{"formula": "MnCoSi", "sg": "Pnma", "xc": "r2SCAN", "density of states within about 0.4 eV of the Fermi level [states/eV per atom]": 0.279, "spin polarisation near the Fermi level [%]": -3.75, "largest spin moment on one atom [μB]": 3.417, "expt.": "ordered moment = 2.6 μB (TiNiSi type, for Mn)"}
{"formula": "Mo4InSe8", "sg": "No. 216", "xc": "PBE", "remark": "doubtful", "density of states within about 0.4 eV of the Fermi level [states/eV per atom]": 0.393, "spin polarisation near the Fermi level [%]": -17.26}
{"formula": "Sr2Hg2CTe", "sg": "No. 174", "case": "under 1.5 GPa pressure", "xc": "PBE+D4", "density of states within about 0.4 eV of the Fermi level [states/eV per atom]": 0.293}
{"formula": "ZrTa3Nb4N8", "sg": "No. 156", "case": "under biaxial strain of -1% in the (0001) plane", "xc": "r2SCAN", "density of states within about 0.4 eV of the Fermi level [states/eV per atom]": 0.211, "energy relative to the unstrained cell [meV/atom]": 5.046, "mean in-plane stress, positive in tension [GPa]": -7.866}
{"formula": "IrNi7Si4", "sg": "No. 164", "xc": "PBEsol", "density of states within about 0.4 eV of the Fermi level [states/eV per atom]": 0.517}
{"formula": "ordered SnS0.5Se1.5", "sg": "No. 164", "case": "at the lattice parameters of W2SSe3", "xc": "PBE+D3(BJ)", "remark": "doubtful", "density of states within about 0.4 eV of the Fermi level [states/eV per atom]": 0.606}
{"formula": "CoIrNi2Si8", "sg": "R-3m", "case": "+2% uniaxial strain along [0001]", "xc": "PBEsol", "density of states within about 0.4 eV of the Fermi level [states/eV per atom]": 0.213, "energy relative to the unstrained cell [meV/atom]": 3.744, "uniaxial stress, positive in tension [GPa]": 4.215}
{"formula": "GeC", "sg": "No. 6", "case": "ε_[100] = +1%, uniaxial", "xc": "r2SCAN", "density of states within about 0.4 eV of the Fermi level [states/eV per atom]": 0.205, "energy relative to the unstrained cell [meV/atom]": 0.768, "uniaxial stress, positive in tension [GPa]": 2.150}
{"formula": "NaLiNi4O6", "sg": "No. 164", "xc": "PBE", "density of states within about 0.4 eV of the Fermi level [states/eV per atom]": 0.419, "spin polarisation near the Fermi level [%]": 70.42, "largest spin moment on one atom [μB]": 1.165}
{"formula": "HfZrNbN3", "sg": "No. 164", "xc": "revPBE", "density of states within about 0.4 eV of the Fermi level [states/eV per atom]": 0.397}
{"formula": "ReSeS", "sg": "No. 164", "xc": "r2SCAN+D3(BJ)", "density of states within about 0.4 eV of the Fermi level [states/eV per atom]": 0.820}
{"formula": "SnSe2", "sg": "Fd-3m", "case": "on the lattice of SnS2", "xc": "r2SCAN", "remark": "doubtful", "density of states within about 0.4 eV of the Fermi level [states/eV per atom]": 0.125}